First-principles data

RhSn2 in I4/mcm, No. 140 by hybrid DFT (HSE06) (remark: doubtful: it includes the strain energy of another functional's geometry) => formation enthalpy -0.5 eV atom⁻¹
TiWGe4 in F222 by DFT-PBEsol => formation enthalpy -0.2 eV atom⁻¹
Au7In6Sb2 in P-3m1, No. 164 by r²SCAN+SOC (remark: doubtful: it includes the strain energy of another functional's geometry) => formation enthalpy -0.2 eV atom⁻¹
Ta3NbRu12 in Im-3m by DFT (r2SCAN) => formation enthalpy -0.2 eV atom⁻¹
Ti5In in Amm2 by SevenNet-l3i5 (machine-learned potential) => formation enthalpy -0.1 eV atom⁻¹
Hf5ZrCo2 in Cm by r²SCAN+rVV10 => formation enthalpy -0.2 eV atom⁻¹
MgAu2ZnAl in P3m1, No. 156 by hybrid DFT (HSE06) (remark: doubtful: it includes the strain energy of another functional's geometry) => formation enthalpy -0.4 eV atom⁻¹
Y2Ta2C3 in C2/m, No. 12 by DFT (r2SCAN) => formation enthalpy -0.7 eV atom⁻¹
Ta2W in Cmcm by PET-OMat-S (machine-learned potential) => formation enthalpy -0.1 eV atom⁻¹
Ba2SrMg2As4 in C2/m, No. 12 by PBEsol+D3(BJ) (remark: doubtful: it includes the strain energy of another functional's geometry) => formation enthalpy -1.0 eV atom⁻¹
VCu7Ru in Imm2, No. 44 by DFT (r2SCAN) => formation enthalpy 0.1 eV atom⁻¹
YCuOSe in P4/nmm, No. 129 by DFT (LDA) (remark: doubtful: it includes the strain energy of another functional's geometry) => formation enthalpy -2.2 eV atom⁻¹
ordered Sn0.5Ge0.5 in Pmma, No. 51 by PET-OMat-S (machine-learned potential) => formation enthalpy 0.1 eV atom⁻¹
PdCo3SiGe3 in Cm, No. 8 by DFT (r2SCAN) => formation enthalpy -0.1 eV atom⁻¹
CuIn in P6/mmm, No. 191 by WC (remark: doubtful: it includes the strain energy of another functional's geometry) => formation enthalpy 0.0 eV atom⁻¹
RaAg2SnS4 in I222 by SCAN+rVV10 (remark: doubtful: it includes the strain energy of another functional's geometry) => formation enthalpy -0.9 eV atom⁻¹
Sc2RuNi in Fm-3m, No. 225 by PET-OMat-S (machine-learned potential) => formation enthalpy -0.5 eV atom⁻¹
Fe8S4TeSe3 in I4mm, No. 107 by PET-OMat-S (machine-learned potential) (remark: doubtful: it includes the strain energy of another functional's geometry) => formation enthalpy -0.4 eV atom⁻¹
Ca4Ag4BiSb3 in Pm by r²SCAN+D3(BJ)-ATM => formation enthalpy -0.8 eV atom⁻¹
Li2NbO3 in C2/m, No. 12 by SevenNet-0 (machine-learned potential) => formation enthalpy -2.3 eV atom⁻¹
Sc2HfSiO7 in Cm, No. 8 by hybrid DFT (HSE06) => formation enthalpy -3.4 eV atom⁻¹
AcScTeO6 in P312, No. 149 by DFT-PBEsol => formation enthalpy -2.6 eV atom⁻¹
Zr3S3Se2Te in Cm, No. 8 by DFT (LDA) (remark: doubtful: it includes the strain energy of another functional's geometry) => formation enthalpy -1.5 eV atom⁻¹
LiAgAlGaS4 in I-4, No. 82 by PET-OMAD-S+D3(BJ) (machine-learned potential) => formation enthalpy -1.0 eV atom⁻¹